{"formula": "surface reaction CH2C(O)CHCCHC_ads → CCHCCHCO_ads + CH2_ads over Rh(111)", "xc": "rev-vdW-DF2", "remark": "not checked against measurements", "reaction energy at infinite separation of the adsorbed species [eV]": 0.20}
{"formula": "an isolated pair of neutral Ga and Mo atoms", "case": "lowest electronic state found, relative to the separate atoms", "xc": "scalar-relativistic LDA", "remark": "not checked against measurements", "E_int at R = 1.3 Å [eV]": 36.67, "E_int at R = 1.4 Å [eV]": 23.00, "E_int at R = 1.5 Å [eV]": 14.11, "E_int at R = 1.6 Å [eV]": 8.308, "E_int at R = 1.8 Å [eV]": 2.137, "E_int at R = 2 Å [eV]": -0.384}
{"formula": "Si(111), with one H on each top Si atom", "case": "reaction Si-H* + SiMe3(NMe2) → Si-SiMe3* + HNMe2 (ligand exchange on a hydrogen-ended surface), 1.15 nm² surface cell", "xc": "ωB97M-V//r2SCAN+rVV10 with a CCSD(T) cluster correction", "remark": "not checked against measurements", "adsorption energy of the reactant before it reacts (negative values mean binding) [eV]": -0.45, "energy of reaction between isolated reactants and isolated products [eV]": 0.12, "energy of the adsorbed products relative to the separated reactants, before desorption [eV]": -0.26, "desorption energy of the gaseous product [eV]": 0.38}
{"formula": "gas-phase ligand exchange Ru(EtCp)(dmpd) + AlH3 → RuH(EtCp) + AlH2(dmpd)", "case": "dmpd: 2,4-dimethylpentadienyl", "xc": "r2SCAN-D4//ωB97X-D3(BJ)", "remark": "not checked against measurements", "ΔH_r(T = 298 K) [kJ/mol]": 226.2}
{"formula": "zinc-blende AlAs", "sg": "F-43m", "case": "Mo on Al's site, charge +1, 2 unpaired electrons, no free-carrier scattering, 1e20 defects/cm³", "xc": "HSE06 (partly with r2SCAN force constants) + T-matrix and Boltzmann transport", "remark": "the same calculation in r2SCAN missed its lab check on dopants that give free carriers; the defect's scattering is probably a little low; leaves out scattering by the defect's spin or reorientation", "mode-averaged phonon-defect scattering rate at ν = 0.5 THz [ns⁻¹]": 0.024, "mode-averaged phonon-defect scattering rate at ν = 1 THz [ns⁻¹]": 0.47, "mode-averaged phonon-defect scattering rate at ν = 1.5 THz [ns⁻¹]": 3.9, "mode-averaged phonon-defect scattering rate at ν = 2 THz [ns⁻¹]": 51, "mode-averaged phonon-defect scattering rate at ν = 3 THz [ns⁻¹]": 59, "mode-averaged phonon-defect scattering rate at ν = 4 THz [ns⁻¹]": 50}
{"formula": "gaseous RuHF", "case": "name: fluorohydridoruthenium", "xc": "PBE0-D3(BJ)//ωB97X-D3(BJ)", "remark": "not checked against measurements; a ground state's spin is unsure", "ionisation energy (vertical) [eV]": 9.91, "adiabatic ionization energy (AIE) [eV]": 8.91, "VEA [eV]": 1.66, "adiabatic electron affinity [eV]": 1.75}
{"formula": "gas-phase dissociative electron attachment e⁻ + Hf(NMe2)2(OEt) → Hf(NMe2)2⁻ + OEt", "xc": "PBE0-D3(BJ)//ωB97X-D3(BJ)", "remark": "not checked against measurements; a structure keeps a stray imaginary mode", "reaction threshold energy from thermochemistry at 0 K [eV]": 4.80}
{"formula": "amorphous Al2O3 film surface with an areal OH density of 7.2/nm²", "case": "dicarbonyl(methylcyclopentadienyl)(nitrosyl)molybdenum adsorbed on a full inhibitor layer of (dimethylamino)trimethylsilane (bound by SiMe3(NMe2) + H* → SiC3H9* + C2H7N; 2.7 per nm²), 1.11 nm² supercell", "xc": "HSE06-D3(BJ)//r2SCAN+rVV10", "remark": "not checked against measurements; one patch of a glass that a learned potential made; the slab has a lower form", "molecular ΔE_ads (negative for binding) [eV]": -0.81}